First-principles data

cyclo[C(CH2CH3)(SiCl)CHCHCHCH]* → cyclo[C(CH2CH3)(Si)CHCHCHCH]* + Cl* on δ-Ni2Si(100) with Ni termination, lattice axes ordered b < a < c by rev-vdW-DF2 → Si-Cl bond length in the transition state (breaking bond) 2.65 Å, imaginary frequency of the transition state (magnitude, rigid slab) 108 cm^-1, Bader charge on the adsorbate in the transition state (net) -0.11 e, change in forward activation energy on including zero-point energy -0.03 eV
SiCl2F(ads) → SiClF(ads) + Cl(ads) on Si-terminated TaSi2(10-12) by rev-vdW-DF2 → Si-Cl bond length in the transition state (breaking bond) 2.71 Å, imaginary frequency of the transition state (magnitude, rigid slab) 63 cm^-1, Bader charge on the adsorbate in the transition state (net) -0.81 e, change in forward activation energy on including zero-point energy -0.02 eV
dissociation of adsorbed SiCl4 into adsorbed SiCl3 and adsorbed Cl on the Ru/Si-terminated (110) surface of CsCl-type RuSi by rev-vdW-DF2 (remark: DFT didn't follow the whole path) → Si-Cl bond length in the transition state (breaking bond) 2.15 Å, imaginary frequency of the transition state (magnitude, rigid slab) 136 cm^-1, Bader charge on the adsorbate in the transition state (net) -0.20 e, change in forward activation energy on including zero-point energy -0.03 eV
SiCl3N(CH3)2(ads) → SiCl2N(CH3)2(ads) + Cl(ads) on Si-terminated tetragonal WSi2(112) by rev-vdW-DF2 → Si-Cl bond length in the transition state (breaking bond) 2.15 Å, imaginary frequency of the transition state (magnitude, rigid slab) 106 cm^-1, Bader charge on the adsorbate in the transition state (net) -0.40 e, change in forward activation energy on including zero-point energy -0.03 eV